First-principles data

According to r2SCAN, a Ga atom (neighbours O at 1.79, 1.85, 1.85 and 1.91 Å; nearest metal Ga at 3.13 Å; 4.39 Å from the defect) at an O vacancy (charge +1; the missing O was bonded to 1 In and 2 Ga; nearest metals Ga at 1.7 Å, In at 1.8 Å, Ga at 2.5 Å, Zn at 3.4 Å and In at 3.4 Å) in a-InGaZnO₄ (low density, 5.53 g/cc) (remark: not checked against measurements; a learned potential made the glass; this method's Ga and In couplings were 30 to 70% too small in two measured radicals; the isotropic part lacks core polarization; this form is never the stable one in HSE06) has a ⁶⁹Ga Fermi-contact hyperfine constant of 57.2 MHz, a ⁶⁹Ga principal hyperfine coupling (smallest in magnitude) of 54.2 MHz, a ⁶⁹Ga hyperfine tensor eigenvalue of second-largest magnitude of 54.7 MHz and a ⁶⁹Ga hyperfine principal value (largest in magnitude) of 62.6 MHz.
According to LAK on r2SCAN geometries, a Ga atom (neighbours O at 1.85, 1.86 and 1.87 Å; nearest metal Zn at 2.56 Å; 2.63 Å from the defect) with the most spin in its sphere at an O vacancy holding one H (charge 0; as H on metal; the missing O was bonded to 1 Ga and 2 Zn; nearest metals Zn at 1.4 Å, Zn at 2.0 Å, Ga at 2.6 Å, Ga at 3.2 Å and Zn at 3.5 Å) in amorphous ternary oxide containing gallium and zinc in a mole ratio of 1 to 2 (remark: not checked against measurements; a learned potential made the glass; the isotropic part lacks core polarization; this form is never the stable one in HSE06) has a ⁶⁹Ga Fermi-contact hyperfine constant of 1413 MHz, a ⁶⁹Ga principal hyperfine coupling (smallest in magnitude) of 1339 MHz, a ⁶⁹Ga hyperfine tensor eigenvalue of second-largest magnitude of 1346 MHz and a ⁶⁹Ga hyperfine principal value (largest in magnitude) of 1554 MHz.
At the r2SCAN level, a Ga atom (neighbours O at 1.85, 1.88, 1.92 and 2.22 Å; nearest metal Ga at 3.00 Å; 1.54 Å from the defect) with the most spin in its sphere at an O vacancy (charge +1; the missing O was bonded to 3 Ga; nearest metals Ga at 1.5 Å, Ga at 1.8 Å, Ga at 2.3 Å, Ga at 3.2 Å and Ga at 3.3 Å) in amorphous Ga₂O₃ (remark: not checked against measurements; a learned potential made the glass; this method's Ga and In couplings were 30 to 70% too small in two measured radicals; the isotropic part lacks core polarization; this form is never the stable one in HSE06) shows a ⁶⁹Ga Fermi-contact hyperfine constant of 1148 MHz, a ⁶⁹Ga principal hyperfine coupling (smallest in magnitude) of 1097 MHz, a ⁶⁹Ga hyperfine tensor eigenvalue of second-largest magnitude of 1100 MHz and a ⁶⁹Ga hyperfine principal value (largest in magnitude) of 1247 MHz.
According to LAK on r2SCAN geometries, a Ga atom (neighbours O at 1.83, 1.84, 1.84 and 1.90 Å; nearest metal Zn at 3.00 Å; 4.76 Å from the defect) at an O vacancy (charge +1; the missing O was bonded to 2 Ga and 1 Zn; nearest metals Ga at 1.8 Å, Zn at 2.4 Å, Ga at 3.0 Å, Ga at 3.1 Å and Ga at 3.2 Å) in amorphous Ga-Zn oxide (Ga:Zn = 2:1) (remark: not checked against measurements; a learned potential made the glass; the isotropic part lacks core polarization; this form is never the stable one in HSE06) has a ⁶⁹Ga Fermi-contact hyperfine constant of 65.5 MHz, a ⁶⁹Ga principal hyperfine coupling (smallest in magnitude) of 62.4 MHz, a ⁶⁹Ga hyperfine tensor eigenvalue of second-largest magnitude of 62.8 MHz and a ⁶⁹Ga hyperfine principal value (largest in magnitude) of 71.3 MHz.
According to HSE06 on r2SCAN geometries, a Ga atom (neighbours O at 1.83, 1.88, 1.89 and 2.00 Å; nearest metal Ga at 2.93 Å; 2.23 Å from the defect) at an O vacancy (charge +1; the missing O was bonded to 1 In and 2 Ga; nearest metals Ga at 1.7 Å, Ga at 2.2 Å, In at 2.5 Å, Ga at 3.1 Å and Ga at 3.4 Å) in amorphous In-Ga-Zn oxide (In:Ga:Zn = 1:4:1) (remark: not checked against measurements; a learned potential made the glass; this method's Ga and In couplings were 30 to 70% too small in two measured radicals; the isotropic part lacks core polarization; this form is never the stable one in HSE06) has a ⁶⁹Ga Fermi-contact hyperfine constant of 83.0 MHz, a ⁶⁹Ga principal hyperfine coupling (smallest in magnitude) of 74.0 MHz, a ⁶⁹Ga hyperfine tensor eigenvalue of second-largest magnitude of 75.0 MHz and a ⁶⁹Ga hyperfine principal value (largest in magnitude) of 101 MHz.
According to r2SCAN, a Ga atom (neighbours O at 1.79, 1.84, 1.86 and 1.94 Å; nearest metal Ga at 2.83 Å; 4.41 Å from the defect) at an O vacancy (charge +1; the missing O was bonded to 2 In and 2 Ga; nearest metals Ga at 1.7 Å, In at 2.0 Å, In at 2.4 Å, Ga at 2.5 Å and Ga at 3.4 Å) in amorphous ternary oxide containing indium and gallium in a mole ratio of 1 to 2 (remark: not checked against measurements; a learned potential made the glass; this method's Ga and In couplings were 30 to 70% too small in two measured radicals; the isotropic part lacks core polarization; this form is never the stable one in HSE06) has a ⁶⁹Ga Fermi-contact hyperfine constant of 56.3 MHz, a ⁶⁹Ga principal hyperfine coupling (smallest in magnitude) of 53.9 MHz, a ⁶⁹Ga hyperfine tensor eigenvalue of second-largest magnitude of 54.0 MHz and a ⁶⁹Ga hyperfine principal value (largest in magnitude) of 60.9 MHz.
According to LAK on r2SCAN geometries, a Ga atom (neighbours O at 1.83, 1.85, 1.86 and 1.93 Å; nearest metal In at 3.00 Å; 4.41 Å from the defect) at an O vacancy holding two H (charge +1; as H2; the missing O was bonded to 3 Ga; nearest metals Ga at 2.2 Å, Ga at 2.2 Å, Ga at 2.5 Å, In at 3.5 Å and Ga at 3.7 Å) in amorphous In-Ga oxide (In:Ga = 1:5) (remark: not checked against measurements; a learned potential made the glass; it may ionize in a larger cell; the isotropic part lacks core polarization; this form is never the stable one in HSE06) has a ⁶⁹Ga Fermi-contact hyperfine constant of 163 MHz, a ⁶⁹Ga principal hyperfine coupling (smallest in magnitude) of 159 MHz, a ⁶⁹Ga hyperfine tensor eigenvalue of second-largest magnitude of 159 MHz and a ⁶⁹Ga hyperfine principal value (largest in magnitude) of 170 MHz.
According to LAK on r2SCAN geometries, a Ga atom (neighbours O at 1.83, 1.84, 1.87 and 1.93 Å; nearest metal Zn at 3.07 Å; 4.59 Å from the defect) at an O vacancy (charge +1; the missing O was bonded to 2 Ga and 1 Zn; nearest metals Ga at 1.7 Å, Ga at 2.9 Å, Zn at 3.0 Å, Ga at 3.0 Å and Ga at 3.7 Å) in amorphous Ga-Zn oxide (Ga:Zn = 1:1) (remark: not checked against measurements; a learned potential made the glass; the isotropic part lacks core polarization; this form is never the stable one in HSE06) has a ⁶⁹Ga Fermi-contact hyperfine constant of 84.5 MHz, a ⁶⁹Ga principal hyperfine coupling (smallest in magnitude) of 81.7 MHz, a ⁶⁹Ga hyperfine tensor eigenvalue of second-largest magnitude of 82.4 MHz and a ⁶⁹Ga hyperfine principal value (largest in magnitude) of 89.4 MHz.
According to HSE06 on r2SCAN geometries, a Ga atom (neighbours O at 1.80, 1.85 and 1.87 Å; nearest metal Ga at 2.74 Å; 1.58 Å from the defect) at an O vacancy (charge +1; the missing O was bonded to 3 Ga and 1 Zn; nearest metals Ga at 1.6 Å, Ga at 1.9 Å, Zn at 2.6 Å, Ga at 2.8 Å and Ga at 3.6 Å) in amorphous ternary oxide containing gallium and zinc in a mole ratio of 5 to 1 (remark: not checked against measurements; a learned potential made the glass; this method's Ga and In couplings were 30 to 70% too small in two measured radicals; the isotropic part lacks core polarization; this form is never the stable one in HSE06) has a ⁶⁹Ga Fermi-contact hyperfine constant of 664 MHz, a ⁶⁹Ga principal hyperfine coupling (smallest in magnitude) of 605 MHz, a ⁶⁹Ga hyperfine tensor eigenvalue of second-largest magnitude of 613 MHz and a ⁶⁹Ga hyperfine principal value (largest in magnitude) of 774 MHz.
According to LAK on r2SCAN geometries, a Ga atom (neighbours O at 1.80, 1.85 and 1.89 Å; nearest metal Zn at 2.73 Å; 2.25 Å from the defect) with the most spin in its sphere at an O vacancy holding one H (charge 0; as H on metal; the missing O was bonded to 2 In, 1 Ga and 1 Zn; nearest metals Zn at 2.1 Å, In at 2.2 Å, In at 2.2 Å, Ga at 2.2 Å and Zn at 3.4 Å) in amorphous InGaZnO_x (In/Ga/Zn molar ratio 2/1/3) (remark: not checked against measurements; a learned potential made the glass; the isotropic part lacks core polarization; this form is never the stable one in HSE06) has a ⁶⁹Ga Fermi-contact hyperfine constant of 1010 MHz, a ⁶⁹Ga principal hyperfine coupling (smallest in magnitude) of 944 MHz, a ⁶⁹Ga hyperfine tensor eigenvalue of second-largest magnitude of 947 MHz and a ⁶⁹Ga hyperfine principal value (largest in magnitude) of 1137 MHz.
At the HSE06 on r2SCAN geometries level, the metal with the most spin at an O vacancy (charge +1) in amorphous InGaZnO_x (In/Ga/Zn molar ratio 1/1/4) (remark: not checked against measurements; a learned potential made the glass; this method's Ga and In couplings were 30 to 70% too small in two measured radicals; the isotropic part lacks core polarization; such forms are almost never the stable ones; some sites may ionize in a larger cell) shows an isotropic ⁶⁹Ga hyperfine coupling (mean over 9 sites where that is Ga) of 1704 MHz, an isotropic ⁶⁹Ga hyperfine coupling (lowest of 9 sites where that is Ga) of 997 MHz, an isotropic ⁶⁹Ga hyperfine coupling (highest of 9 sites where that is Ga) of 2468 MHz and a scatter (1σ) of the isotropic ⁶⁹Ga hyperfine coupling (over 9 sites where that is Ga) of 443 MHz.
According to r2SCAN, a Ga atom (neighbours O at 1.78, 1.81 and 1.83 Å; nearest metal In at 2.95 Å; 3.72 Å from the defect) at an O vacancy holding one H (charge 0; as H on metal; the missing O was bonded to 1 In, 1 Ga and 1 Zn; nearest metals Zn at 1.9 Å, In at 2.2 Å, Ga at 2.9 Å, Zn at 3.3 Å and Zn at 3.7 Å) in amorphous InGaZnO_x (In/Ga/Zn molar ratio 1/3/2) (remark: not checked against measurements; a learned potential made the glass; this method's Ga and In couplings were 30 to 70% too small in two measured radicals; the isotropic part lacks core polarization; this form is never the stable one in HSE06) has a ⁶⁹Ga Fermi-contact hyperfine constant of 527 MHz, a ⁶⁹Ga principal hyperfine coupling (smallest in magnitude) of 477 MHz, a ⁶⁹Ga hyperfine tensor eigenvalue of second-largest magnitude of 480 MHz and a ⁶⁹Ga hyperfine principal value (largest in magnitude) of 624 MHz.
At the HSE06 on r2SCAN geometries level, a Ga atom (neighbours O at 1.81, 1.84 and 1.90 Å; nearest metal Ga at 2.73 Å; 1.64 Å from the defect) with the most spin in its sphere at an O vacancy (charge +1; the missing O was bonded to 2 Ga and 1 Zn; nearest metals Ga at 1.6 Å, Ga at 1.8 Å, Zn at 2.5 Å, Ga at 3.4 Å and Zn at 3.5 Å) in amorphous In-Ga-Zn oxide (In:Ga:Zn = 1:3:6) (remark: not checked against measurements; a learned potential made the glass; this method's Ga and In couplings were 30 to 70% too small in two measured radicals; the isotropic part lacks core polarization; this form is never the stable one in HSE06) shows a ⁶⁹Ga Fermi-contact hyperfine constant of 977 MHz, a ⁶⁹Ga principal hyperfine coupling (smallest in magnitude) of 909 MHz, a ⁶⁹Ga hyperfine tensor eigenvalue of second-largest magnitude of 912 MHz and a ⁶⁹Ga hyperfine principal value (largest in magnitude) of 1110 MHz.
At the r2SCAN level, a Ga atom (neighbours O at 1.81, 1.83, 1.88 and 1.92 Å; nearest metal Zn at 3.16 Å; 4.95 Å from the defect) at an O vacancy (charge +1; the missing O was bonded to 1 Ga and 3 Zn; nearest metals Zn at 1.4 Å, Zn at 2.1 Å, Zn at 2.2 Å, Ga at 2.3 Å and Zn at 3.4 Å) in amorphous ternary oxide containing gallium and zinc in a mole ratio of 1 to 5 (remark: not checked against measurements; a learned potential made the glass; this method's Ga and In couplings were 30 to 70% too small in two measured radicals; the isotropic part lacks core polarization; this form is never the stable one in HSE06) shows a ⁶⁹Ga Fermi-contact hyperfine constant of 45.6 MHz, a ⁶⁹Ga principal hyperfine coupling (smallest in magnitude) of 43.1 MHz, a ⁶⁹Ga hyperfine tensor eigenvalue of second-largest magnitude of 43.2 MHz and a ⁶⁹Ga hyperfine principal value (largest in magnitude) of 50.4 MHz.
At the HSE06 on r2SCAN geometries level, a Ga atom (neighbours O at 1.82, 1.84, 1.88 and 1.88 Å; nearest metal Zn at 3.01 Å; 2.92 Å from the defect) at interstitial H (charge 0; as H on metal; nearest metals Zn at 1.8 Å, Ga at 2.6 Å, Ga at 2.7 Å, Ga at 2.9 Å and Zn at 3.1 Å) in amorphous In-Ga-Zn oxide (In:Ga:Zn = 2:3:1) (remark: a learned potential made the glass; this method's Ga and In couplings were 30 to 70% too small in two measured radicals; the isotropic part lacks core polarization; this form is never the stable one in HSE06) shows a ⁶⁹Ga Fermi-contact hyperfine constant of -22.5 MHz, a ⁶⁹Ga principal hyperfine coupling (smallest in magnitude) of -22.0 MHz, a ⁶⁹Ga hyperfine tensor eigenvalue of second-largest magnitude of -22.3 MHz and a ⁶⁹Ga hyperfine principal value (largest in magnitude) of -23.0 MHz.
According to LAK on r2SCAN geometries, a Ga atom (neighbours O at 1.82, 1.86, 1.92 and 1.93 Å; nearest metal Ga at 2.93 Å; 1.76 Å from the defect) at an O vacancy (charge +1; the missing O was bonded to 3 Ga; nearest metals Ga at 1.8 Å, Ga at 2.0 Å, Ga at 2.5 Å, In at 3.4 Å and Ga at 3.9 Å) in amorphous ternary oxide containing indium and gallium in a mole ratio of 1 to 1 (remark: not checked against measurements; a learned potential made the glass; it may ionize in a larger cell; the isotropic part lacks core polarization; this form is never the stable one in HSE06) has a ⁶⁹Ga Fermi-contact hyperfine constant of 66.0 MHz, a ⁶⁹Ga principal hyperfine coupling (smallest in magnitude) of 59.0 MHz, a ⁶⁹Ga hyperfine tensor eigenvalue of second-largest magnitude of 60.0 MHz and a ⁶⁹Ga hyperfine principal value (largest in magnitude) of 78.0 MHz.